Simulation summary

strontium oxide (SrO2) [Cmcm]
functional: evGW@r2SCAN
theoretical energy gap: 6.36 eV

PdCuGa2 intermetallic [Fm-3m]
functional: sX-LDA
DOS near EF (about ±0.2 eV): 0.177 states/eV per atom
average Fermi velocity: 14.33 10⁵ m/s